{"compound": "ceria", "system": "(111) slab, about 9 Å thick, with S for the outermost O", "method": "HSE06 hybrid DFT", "electron affinity (EA) [eV]": 6.10}
{"compound": "Co₃PtPd₂", "system": "(100) slab, about 11 Å thick (on the ordered crystal's own axes), with Cu for the outermost Pd", "method": "DFT (PBEsol)", "work function Φ [eV]": 4.56}
{"compound": "Mo₆IrPt", "space_group": "Pm-3", "system": "Au substituting for Ir, 1 in 4", "method": "r2SCAN meta-GGA", "density of states within about 0.4 eV of the Fermi energy [states/eV per atom]": 0.987}
{"compound": "BeHg₂Te₃(100) surface", "space_group": "Cmc2₁", "system": "13.1 Å film", "method": "DFT-LDA", "remark": "doubtful: it includes the strain energy of another functional's geometry", "surface energy σ [J/m²]": 0.30}
{"compound": "Zr₅NbPt₂", "space_group": "P-4m2", "method": "PBEsol+DMFT", "maximum PM-phase persistent d-shell moment [μB]": 0.150, "largest instantaneous d-shell magnetic moment [μB]": 1.771, "ratio of the quasiparticle effective mass to the band mass": 1.028}
{"compound": "Sr₂Pd₄Zn₃Al", "space_group": "P-4m2", "system": "Tl substituting for Al, 1 in 4", "method": "r2SCAN meta-GGA", "substitution energy E_sub [eV]": 0.81}
{"compound": "HgSnS", "space_group": "P3m1", "system": "(11-20) surface, 3.9 Å film", "method": "HSE12", "E_vac − E_VBM [eV]": 5.56}
{"compound": "ZrTi3C2S2", "space_group": "P3m1", "method": "DFT (PBEsol)", "elastic constant C33 [GPa]": 367.3, "elastic constant C44 [GPa]": 170.2, "polycrystalline Poisson's ratio ν (Hill average)": 0.205, "longitudinal acoustic velocity (polycrystalline average) [km/s]": 8.479, "speed of sound (shear waves, polycrystal) [km/s]": 5.164, "Debye temperature (elastic) [K]": 725.4}
{"compound": "Zr₈Sn₂C₄SbAs", "space_group": "Imm2", "method": "MACE-MPA-0 (machine-learned potential)", "isotropic shear modulus μ (Hill approximation) [GPa]": 86.85, "Hill-averaged Young's modulus [GPa]": 220.3, "highest Γ-point phonon frequency of the simulation cell [cm-1]": 502.4, "enthalpy of mixing ΔH_mix from the P-6m2 end members Zr₄SnC₂Sb and Zr₄SnC₂As [meV per atom]": 11.97, "polycrystalline Poisson's ratio ν (Hill average)": 0.268, "longitudinal acoustic velocity (polycrystalline average) [km/s]": 6.173}
{"compound": "AgIn₃P₂Se₂", "space_group": "P-4m2", "system": "Pb substituting for In (next to 4 P), 1 in 12", "method": "MACE-MPA-0+D3(BJ) (machine-learned potential)", "substitution energy E_sub [eV]": 1.33}
{"compound": "HfPt₂S₃Se₃", "system": "N substituting for S (site 2 of 3) in a sheet, 1 in 9", "method": "HSE12s", "remark": "doubtful", "electron affinity (EA) [eV]": 5.04}
{"compound": "La₂Cd₃Ga₂", "space_group": "C2/m", "method": "SevenNet-0 (machine-learned potential)", "isotropic shear modulus μ (Hill approximation) [GPa]": 12.92, "Hill-averaged Young's modulus [GPa]": 35.92, "highest Γ-point phonon frequency of the simulation cell [cm-1]": 124.4, "polycrystalline Poisson's ratio ν (Hill average)": 0.390, "longitudinal acoustic velocity (polycrystalline average) [km/s]": 3.163, "speed of sound (shear waves, polycrystal) [km/s]": 1.343}